Simulation summary

With r2SCAN ΔSCF, we obtain for Mg replacing B adjacent to a N vacancy defect in h-BN in No. 194 (at the measured lattice, charge -2, atom: B with 2 N at 1.49 to 1.62 Å and 1 B at 1.86 Å, 1.2 Å from the defect) (remark: such values missed their lab check, which had only other elements) a B 1s BE shift vs. pristine crystal of -3.76 eV, a B 1s initial-state CLS vs. defect-free bulk of -2.29 eV and a final-state contribution to the B 1s core-level shift relative to the perfect crystal of -1.47 eV.